Computed values

1. TiHf$_5$N$_6$ (space group P$\bar{3}$m1, #164): PET-OMat-S (machine-learned potential) E$_{form}$ -1.79 eV per atom
2. MoHfAs$_2$(010) (space group Imm2, #44), 7.1 Å thick film: r2SCAN work function Φ 4.48 eV